Crystal; Space group; Method; Result
cubic Mg6MnS8; Fm-3m; r²SCAN shifted to the HSE06 gap; "RI (long-wavelength limit) 2.50; high-frequency dielectric constant ε_∞ 6.25; index of refraction at 589 nm 3.02; threshold energy for direct absorption of 1 per micrometer 1.81 eV; theoretical E_onset − E_g 0.47 eV; threshold energy for direct absorption of 10 per micrometer 2.05 eV"
rhombohedral CaEu2TeO6; R-3; r²SCAN shifted to the HSE06 gap; "RI (long-wavelength limit) 2.07; high-frequency dielectric constant ε_∞ 4.27; index of refraction at 589 nm 2.49; birefringence Δn at long wavelengths 0.038; double refraction for 589 nm light 0.044; threshold energy for direct absorption of 1 per micrometer 2.01 eV"